Computed values

## gaseous Bi(OH)2, name: dihydroxobismuth
ωB97X-D3(BJ) results
Hirshfeld charge on the Bi atom: 0.49 e
Hirshfeld charge on each hydroxo ligand: -0.24 e
Hirshfeld spin population on the Bi atom: 0.88
Hirshfeld spin population on each hydroxo ligand: 0.06

## amorphous InGaZnO4 generated with a cooling rate of 270 K/ps, O atom (bonded to 3 In and 1 Ga; 3.01 Å from the defect) at an O vacancy holding two H (charge +2; as one H on metal and a hydroxyl; the missing O was bonded to 1 In, 1 Ga and 2 Zn; nearest metals Ga at 1.8 Å, In at 2.1 Å, Zn at 2.4 Å, Zn at 2.5 Å and In at 3.5 Å)
DFT (r2SCAN) results
remark: not checked against measurements; a learned potential made the glass; without the cell's charged background, about 0.2 eV higher per unit of positive charge; with the core hole its sign may differ
initial-state O 1s binding-energy shift (relative to its element's mean in the defect-free film): 0.47 eV
initial-state O 1s binding-energy shift (relative to the same atom without the defect): 0.26 eV

## Sc(Me-amd)3 adsorbed on Al/Sc-terminated Al3Sc(111), Me-amd: N,N'-dimethylacetamidinate
detailed balance with unit sticking on r²SCAN+rVV10//rev-vdW-DF2 results
remark: the same calculation in rev-vdW-DF2 missed its lab check on binding energies
log10 of the desorption rate constant in s⁻¹ (200 °C): -5.1
log10 of the desorption rate constant in s⁻¹ (300 °C): -0.2
log10 of the desorption rate constant in s⁻¹ (400 °C): 3.2

## reaction Ru(C2H5)Cp(CO)2* → Ru(cyclo[CCHCHCHCH])(C2H5)(CO)2* + H* on Ru(10-11)
harmonic transition-state theory on r²SCAN+rVV10//rev-vdW-DF2 results
remark: the same calculation in rev-vdW-DF2 missed its lab check on barriers; a ligand is bound by another atom than usual; a pose with a barely broken bond is lower
log10 of the backward rate constant in s⁻¹ (300 °C, per site at unit coverages): -4.6

## B substituting for Si at the Σ5 (310)[001] symmetric tilt grain boundary in fluorite NiSi2, one solute atom per 0.92 nm²
RPBE results
remark: not checked against measurements; the fracture surfaces are metastable; the cut leaves faces that lie above the crystal's plain ones
Rice-Wang change in the work of separation per solute atom (negative if embrittling) (solute at its most stable site on either fracture surface): -0.11 eV

## antipolar orthorhombic (Pbca) ZrO2 with Gd on 12.5% of the cation sites, Ce on 6.25% of the cation sites and compensating vacancies on 3.12% of the O sites, stress-free, one quasi-random Zr26Gd4Ce2O62 cell
r²SCAN+rVV10 results
remark: the antipolar phase is strongly distorted
mean Bader charge of Gd: 2.21 e
mean Bader charge of Zr: 2.68 e
mean Bader charge of Ce: 2.41 e
mean Bader charge of O: -1.35 e

## a-In–Ga–Zn–O with cation ratio In:Ga:Zn = 4:2:3, O atom (bonded to 1 In, 1 Ga and 1 Zn at 1.82 to 2.09 Å), defect-free, melt-quenched sample 4
HSE06 on r²SCAN geometries results
remark: such values missed their lab check; a learned potential made the glass
quadrupole coupling C_Q of ¹⁷O: 5.58 MHz

## GeAsSe in Pnna, orthorhombic, Ru interstitial defect (Ru_i)
DD-RSH-CAM results
remark: a lower state may be missing; less sure for a partly filled d or f shell; this method missed its lab check
transition level above valence band (-1/-2): 2.14 eV
transition level below conduction band (-1/-2): 0.34 eV

## (101)-oriented α-cristobalite SiO2 with a single-silanol surface concentration of 4.9 × 10¹⁴ cm⁻², O atom (in C2H7HfO2S; bonded to C and Hf; one of 2 alike) of the adsorbed product of the step O-Hf(OMe)3* + H2S → O-Hf(OMe)2(SH)* + MeOH (earlier: Hf(OMe)4 monomer binds at O-H and loses OMe as MeOH), coverage 0.61 × 10¹⁴ cm⁻²
r²SCAN on r²SCAN+rVV10 geometries results
remark: the product may have lower forms
Bader charge of O (ground state): -1.21 e
Bader charge of O (with the core hole, counting its charge): -0.70 e
adsorbate's gain of Bader electrons with the core hole (which overstates the charge transfer): 0.14
range of the initial-state O 1s shifts over the like atoms (highest less lowest): 0.05 eV

## ScNiSn in Pnma, orthorhombic, at the r2SCAN equilibrium geometry, lattice constants ordered b < a < c
HSE06 + Boltzmann transport with a constant mean free path results
remark: the same calculation in r2SCAN missed its lab check; so anisotropic that a polycrystal's value can lie far from the mean
ordinary weak-field Hall coefficient at 295 K (negative if electron-like) (field along a): 5.75 ×10⁻¹⁰ m³/C
ordinary weak-field Hall coefficient at 295 K (negative if electron-like) (field along b): 1.71 ×10⁻¹⁰ m³/C
ordinary weak-field Hall coefficient at 295 K (negative if electron-like) (field along c): 3.47 ×10⁻¹⁰ m³/C
ordinary weak-field Hall coefficient at 295 K (negative if electron-like) (averaged over directions): 3.64 ×10⁻¹⁰ m³/C

## CH3O adsorbate layer on Si-terminated PtSi(011), indexed with b < a < c, slab area 1.58 × 10⁻¹⁴ cm² per cell
r²SCAN+rVV10//rev-vdW-DF2 results
remark: not checked against measurements
mean formation energy per adsorbate (0.6 per nm², against CH4(g), H2O(g) and H2(g)): -0.58 eV
mean formation energy per adsorbate (2.5 per nm², against CH4(g), H2O(g) and H2(g)): -0.62 eV
mean formation energy per adsorbate (3.8 per nm², against CH4(g), H2O(g) and H2(g)): -0.62 eV
mean formation energy per adsorbate (5.1 per nm², against CH4(g), H2O(g) and H2(g)): -0.63 eV

## Co at the Σ9 (114)[1-10] symmetric tilt grain boundary in bcc W, substituting for W, 1.17 solute atoms per nm²
PBEsol + Landauer transport results
remark: the same calculation in r2SCAN missed its lab check on pure metals' clean boundaries; the functionals differ widely on the added resistance; what a magnetic solute adds depends strongly on the functional; the functionals differ on the solute's moment; may not be converged; its magnetic state is unsure
specific resistance of one spin channel alone (spin up): 2.62 fΩ m²
specific resistance of one spin channel alone (spin down): 2.62 fΩ m²

## Rh adatom on fcc Rh(331), unreconstructed surface, larger 180-site supercell
DFT-PBEsol results
remark: the same calculation in r2SCAN missed its lab check; a lower path may exist
migration barrier (across [-110]): 1.38 eV

## gas-phase oxidative addition MoCp2 + CH4 → MoH(CH3)Cp2
transition-state theory with Eckart tunneling on ωB97M-V//ωB97X-D3(BJ) results
remark: this method missed its lab check on rates; needs a change of spin, so may be far slower; may be far slower at low pressure
log10 of the reaction probability per collision (100 °C, singlet path, high-pressure limit): -14.6
log10 of the reaction probability per collision (200 °C, singlet path, high-pressure limit): -12.6
log10 of the reaction probability per collision (300 °C, singlet path, high-pressure limit): -11.2
log10 of the reaction probability per collision (400 °C, singlet path, high-pressure limit): -10.2

## Cl substituting for Al at the coincidence interface of Al-terminated θ-CuAl2(001) with O-terminated α-quartz SiO2(0001), substituting on the most compressed Al site, one solute atom per 1.08 nm², matched at 3:5 surface cells, rotated by 15°, SiO2 strained by 3.5% and -0.4%
DFT (r2SCAN) results
remark: not checked against measurements; an idealized interface, with no sites tried inside the SiO2; the partner has distorted; the solute relaxes over 1 Å off that site
segregation energy from a substitutional site in bulk CuAl2 (negative if bound): -2.22 eV

## the gas-phase dissociative ionization e⁻ + Mo(CF3)F5 → Mo(CF3)F4 + F⁺ + 2 e⁻
r²SCAN-D4//ωB97X-D3(BJ) results
remark: not checked against measurements
thermochemical threshold energy at 0 K: 21.41 eV

## gas-phase ion-pair dissociation e⁻ + MoO2H → Mo(O)H⁺ + O⁻ + e⁻
r²SCAN-D4//ωB97X-D3(BJ) results
remark: not checked against measurements
thermochemical threshold energy at 0 K: 13.20 eV

## 6-atom Pt cluster on hydroxylated α-Al2O3(0001), with 15.3 bridging OH per nm², most stable structure located, not reacted with the substrate
DFT-PBEsol results
remark: the same calculation in r2SCAN+rVV10 missed its lab check
binding energy per atom against isolated adatoms (positive if bound): 2.01 eV
energy to detach one atom as an isolated adatom: 2.95 eV
energy per atom relative to the bulk metal: 2.20 eV
energy to split into adsorbed clusters of 4 and 2 atoms: 3.88 eV
energy to split into adsorbed clusters of 3 and 3 atoms: 3.88 eV

## B in place of one Ir atom 3.8 Å below the Ir(100) surface, B relaxes off the site
rev-vdW-DF2 results
remark: this method missed its lab check on pure metals; the real surface reconstructs, unlike this one
substitution energy (B taken from gaseous BH3 minus 3/2 H2, Ir returned to solid Ir): 0.68 eV

## dissociation step [VO(C2HO4)(OH)(H2O)2]⁺ = [VO(C2O4)(OH)(H2O)2] + H⁺ (aqueous), ligand, in any protonation state: oxalate
ωB97M-V/SMD//B3LYP-D4 with 12 explicit outer waters plus a DLPNO-CCSD(T) correction found without them results
remark: the same calculation in ωB97M-V/SMD missed its lab check; the method's mean absolute error on like measurements is 1.9 log units; a species often fell apart among outer waters
pKa at 25 °C: -4.6

## amorphous In-Ga oxide (In:Ga = 2:1), O atom (bonded to 3 In; 3.70 Å from the defect) at interstitial H (charge +1; as a hydroxyl; nearest metals Ga at 2.4 Å, In at 2.4 Å, Ga at 2.6 Å, Ga at 2.6 Å and In at 2.8 Å)
DFT (r2SCAN) results
remark: not checked against measurements; a learned potential made the glass; includes a lasting rearrangement of the glass; without the cell's charged background, about 0.2 eV higher per unit of positive charge; with the core hole its sign may differ
initial-state O 1s binding-energy shift (relative to its element's mean in the defect-free film): 0.14 eV
initial-state O 1s binding-energy shift (relative to the same atom without the defect): 0.03 eV

## OH-terminated amorphous HfO2 (6.7 OH nm⁻²), reaction O-H* + Ru(tmm)(CO)3 → O-Ru(CO)3(tmm·H)* (Ru(tmm)(CO)3 = tricarbonyl(trimethylenemethane)ruthenium) at a full inhibitor layer of trimethoxy(propyl)silane (bound by Si(nPr)(OMe)3 + H* → SiC5H13O2* + CH4O; 2.5 per nm²), 1.19 nm² of surface per supercell
rev-vdW-DF2//r²SCAN+rVV10 results
remark: not checked against measurements; from a constrained structure, not a true saddle; one patch of a glass that a learned potential made
transition-state energy (relative to the separated reactants): 3.30 eV
activation barrier (from the adsorbed state): 3.74 eV
shift of the transition-state energy by the inhibitor (inhibited less uninhibited surface, each at its best site): 2.77 eV

## a-SiO2 with OH:Si = 1:6 (Si36O75H6 cell), reaction Si-OH + H2O → Si-OH + H2O of one molecule with one Si-OH bond, local geometry of one 1.61 Å bond selected for an energetically low transition state: target Si linked to 4 O, outgoing O to 1 H and 1 Si at 120° relative to the reacting bond
transition-state theory on r²SCAN+rVV10 results
remark: not checked against measurements; the glass is a bond-switching model; no tunnelling or back reaction
log10 of the prefactor in s⁻¹ (including the zero-point term, 900 °C): 12.5

## Ni(CH3CH(CH2)NC(CH3)NCH(CH3)CH3)(iPr-amd) adsorbed on Al/Ni-terminated NiAl(110), iPr-amd: N,N'-diisopropylacetamidinate
RPBE//rev-vdW-DF2 results
remark: the same calculation in rev-vdW-DF2 missed its lab check
formation energy (against Ni(s), CH4(g), NH3(g) and H2(g)): 19.54 eV